{"compound": "F6GeInNa", "space_group": "F-43m, No. 216", "method": "PET-MAD-S 1.6 (machine-learned potential)", "cell volume per atom [Å3/atom]": 15.8}